Calculated properties

[DFT-r2SCAN] amorphous InGaZnO4, Ga atom (bonded to 4 O; 3.97 Å from the defect) at interstitial H (charge -1; as H on metal; nearest metals Zn at 1.6 Å, Zn at 1.7 Å, Ga at 2.5 Å, Ga at 2.8 Å and In at 3.5 Å) (remark: such values missed their lab check; a learned potential made the glass; usually not the lowest form at this charge; includes a lasting rearrangement of the glass): ⁷¹Ga NMR quadrupolar coupling parameter C_Q = 14.2 MHz, electric field gradient asymmetry parameter = 0.18